Simulation summary

According to hybrid DFT (HSE06), PbCl3 (space group Fm-3m) has a density of 3.354 g/cm³, a mean nearest-neighbour (NN) spacing of 2.576 Å, a cell parameter a of 10.75 Å and an average distance between each Cl atom and its closest neighbour of 2.539 Å.

At the PBEsol+SOC level, In substituting for Ge in Hf2Ge (space group I4/mcm) (1 in 8) shows a density of states N(E) averaged over approximately E_F ± 0.4 eV of 0.529 states/eV per atom.